At the TASK level, O vacancy in the vicinity of the a-SiO$_2$/a-La$_2$O$_3$ interface (5.8 Å deep in the a-SiO$_2$ layer measured from interface 2, bonded to 2 Si) (remark: one site in one model; a metastable level in HSE06; the same calculation in HSE06 missed its lab check) shows a Fermi level above the amorphous La$_2$O$_3$ VBM at which charge states +1 and 0 have equal formation energy of 0.62 eV.